Simulation summary

We ran a collision-limit estimate on r2SCAN-D4//PBE0-D3(BJ) with Lindemann falloff on the gas-phase reaction SiF3CH3 → CH3 + SiF3 (remark: not checked against measurements) and found that its log10 of an upper bound on the rate constant in s⁻¹ (300 °C, in 100 Pa of N2) is -17.8.
We ran a collision-limit estimate on CCSD(T)//PBE0-D3(BJ) with Lindemann falloff on the gas-phase reaction TiF3 → TiF2 + F (remark: not checked against measurements) and found that its log10 of an upper bound on the rate constant in s⁻¹ (300 °C, in 100 Pa of N2) is -42.4.
We ran a collision-limit estimate on ωB97M(2)//PBE0-D3(BJ) with Lindemann falloff on the gas-phase reaction Co(tmeda)Cl2 → CoCl2 + tmeda (tmeda: tetramethylethylenediamine) (remark: not checked against measurements) and found that its log10 of an upper bound on the rate constant in s⁻¹ (300 °C, in 100 Pa of N2) is -1.9.
When the gas-phase reaction Al(N(CH3)2)2Cp → Al(N(CH3)2)(CH3N)Cp + CH3 is calculated with a collision-limit estimate on ωB97M-V//PBE0-D3(BJ) with Lindemann falloff (remark: not checked against measurements), the log10 of an upper bound on the rate constant in s⁻¹ (300 °C, in 100 Pa of N2) is -12.0.
We ran a collision-limit estimate on PBE0-D3(BJ) with Lindemann falloff on the gas-phase reaction Al(CH3CH(CH2)CH3)2F → Al(CH3CH(CH2)CH3)(CH3CHCH2)F + CH3 (remark: not checked against measurements) and found that its log10 of an upper bound on the rate constant in s⁻¹ (300 °C, in 100 Pa of N2) is -9.3.
We ran a collision-limit estimate on PBE0-D3(BJ) with Lindemann falloff on the gas-phase reaction CH2CHCHO → CH2CH + HCO (remark: not checked against measurements) and found that its log10 of an upper bound on the rate constant in s⁻¹ (300 °C, in 100 Pa of N2) is -18.2.
We ran a collision-limit estimate on CCSD(T)//PBE0-D3(BJ) with Lindemann falloff on the gas-phase reaction Hacac → CH3C(O)CHC(CH2)OH + H (Hacac: acetylacetone (enol)) (remark: not checked against measurements) and found that its log10 of an upper bound on the rate constant in s⁻¹ (300 °C, in 100 Pa of N2) is -18.5.
When the gas-phase reaction Ru(C6H6)(tmm) → Ru(C6H6) + tmm (tmm: trimethylenemethane) is calculated with a collision-limit estimate on PBE0-D3(BJ) with Lindemann falloff (remark: not checked against measurements; a species has a lower, rearranged form), the log10 of an upper bound on the rate constant in s⁻¹ (300 °C, in 100 Pa of N2) is -21.2.
When the gas-phase reaction BH2OCH(CH2N(CH3)2)(CH3) → BH2OCHCH2N(CH3)2 + CH3 is calculated with a collision-limit estimate on ωB97M(2)//PBE0-D3(BJ) with Lindemann falloff (remark: not checked against measurements), the log10 of an upper bound on the rate constant in s⁻¹ (300 °C, in 100 Pa of N2) is -12.7.
When the gas-phase reaction MoCl5 → MoCl4 + Cl is calculated with a collision-limit estimate on r2SCAN-D4//PBE0-D3(BJ) with Lindemann falloff (remark: not checked against measurements), the log10 of an upper bound on the rate constant in s⁻¹ (300 °C, in 100 Pa of N2) is -2.4.
We ran a collision-limit estimate on ωB97M(2)//PBE0-D3(BJ) with Lindemann falloff on the gas-phase reaction Al(C2H5)2Br → Al(C2H5)Br + C2H5 (remark: not checked against measurements) and found that its log10 of an upper bound on the rate constant in s⁻¹ (300 °C, in 100 Pa of N2) is -9.3.
We ran a collision-limit estimate on r2SCAN-D4//PBE0-D3(BJ) with Lindemann falloff on the gas-phase reaction CH3C(O)CHO → OCHCO + CH3 (remark: not checked against measurements) and found that its log10 of an upper bound on the rate constant in s⁻¹ (300 °C, in 100 Pa of N2) is -9.2.
We ran a collision-limit estimate on PBE0-D3(BJ) with Lindemann falloff on the gas-phase reaction Hf(N(CH3)2)3Cp → Hf(N(CH3)2)2(CH3N)Cp + CH3 (remark: not checked against measurements) and found that its log10 of an upper bound on the rate constant in s⁻¹ (300 °C, in 100 Pa of N2) is -10.1.
We ran a collision-limit estimate on r2SCAN-D4//PBE0-D3(BJ) with Lindemann falloff on the gas-phase reaction WO2Cl → WO2 + Cl (remark: not checked against measurements) and found that its log10 of an upper bound on the rate constant in s⁻¹ (300 °C, in 100 Pa of N2) is -30.3.
When the gas-phase reaction SiH2Br2 → SiH2Br + Br is calculated with a collision-limit estimate on r2SCAN-D4//PBE0-D3(BJ) with Lindemann falloff (remark: not checked against measurements), the log10 of an upper bound on the rate constant in s⁻¹ (300 °C, in 100 Pa of N2) is -19.3.
We ran a collision-limit estimate on ωB97M(2)//PBE0-D3(BJ) with Lindemann falloff on the gas-phase reaction AlHI2 → AlHI + I (remark: not checked against measurements) and found that its log10 of an upper bound on the rate constant in s⁻¹ (300 °C, in 100 Pa of N2) is -18.2.
When the gas-phase reaction CH3N(CH3)CH2C(CH3)O → CH3N(CH2)CH3 + CH3CO is calculated with a collision-limit estimate on CCSD(T)//PBE0-D3(BJ) with Lindemann falloff (remark: not checked against measurements), the log10 of an upper bound on the rate constant in s⁻¹ (300 °C, in 100 Pa of N2) is -8.1.
When the gas-phase reaction CH3CH(CH3)NCH2 → CH3CHCH3 + CH2N is calculated with a collision-limit estimate on PBE0-D3(BJ) with Lindemann falloff (remark: not checked against measurements), the log10 of an upper bound on the rate constant in s⁻¹ (300 °C, in 100 Pa of N2) is -6.7.
We ran a collision-limit estimate on ωB97M-V//PBE0-D3(BJ) with Lindemann falloff on the gas-phase reaction Si(CH3)3(N(CH3)2) → Si(CH3)3(NCH3) + CH3 (remark: not checked against measurements) and found that its log10 of an upper bound on the rate constant in s⁻¹ (300 °C, in 100 Pa of N2) is -12.3.
We ran a collision-limit estimate on CCSD(T)//PBE0-D3(BJ) with Lindemann falloff on the gas-phase reaction Rh(CH2CHCH2)3 → Rh(CH2CHCH2)2 + CH2CHCH2 (remark: not checked against measurements; the program warned about an electronic state) and found that its log10 of an upper bound on the rate constant in s⁻¹ (300 °C, in 100 Pa of N2) is -2.3.
We ran a collision-limit estimate on r2SCAN-D4//PBE0-D3(BJ) with Lindemann falloff on the gas-phase reaction MoOI4 → MoI4 + O (remark: not checked against measurements) and found that its log10 of an upper bound on the rate constant in s⁻¹ (300 °C, in 100 Pa of N2) is -26.5.
When the gas-phase reaction Rh2Cl2(CO)4 → Rh2Cl2(CO)3 + CO is calculated with a collision-limit estimate on CCSD(T)//PBE0-D3(BJ) with Lindemann falloff (remark: not checked against measurements), the log10 of an upper bound on the rate constant in s⁻¹ (300 °C, in 100 Pa of N2) is -0.5.
When the gas-phase reaction CF3C(O)CCOH → CF3C(O)CCO + H is calculated with a collision-limit estimate on CCSD(T)//PBE0-D3(BJ) with Lindemann falloff (remark: not checked against measurements), the log10 of an upper bound on the rate constant in s⁻¹ (300 °C, in 100 Pa of N2) is -10.5.
When the gas-phase reaction Cu(iPr-amd) → Cu + iPr-amd (iPr-amd: N,N'-diisopropylacetamidinate) is calculated with a collision-limit estimate on ωB97M(2)//PBE0-D3(BJ) with Lindemann falloff (remark: not checked against measurements), the log10 of an upper bound on the rate constant in s⁻¹ (300 °C, in 100 Pa of N2) is -9.0.